DFT-r2SCAN run on MgZrIrIn (F-43m) finished: bulk modulus K = 140 GPa
PET-OMAD-S (machine-learned potential) run on Cd2SnSiP4 (I-4) finished: bulk modulus K = 72 GPa
PET-OMat-S (machine-learned potential) run on Zn4CdS2Se3 (Imm2, no. 44) finished: bulk modulus K = 57 GPa
PET-OMat-S (machine-learned potential) run on Al2Mn3Si (Cmmm, no. 65) finished: bulk modulus K = 134 GPa
DFT-HSE06 run on AlTi2C MAX phase finished: bulk modulus K = 153 GPa; vs measured: bulk modulus = 144 GPa (MAX phase)
MACE-MPA-0 (machine-learned potential) run on ZnPd3Y2Si4 (P-4m2, no. 115) finished: bulk modulus K = 120 GPa
EAM (force field) run on AlCu5Co2 (R-3m, no. 166) finished: bulk modulus K = 100 GPa
PET-MAD-S 1.6 (machine-learned potential) run on TaVSiC3 (P3m1, no. 156) finished: bulk modulus K = 208 GPa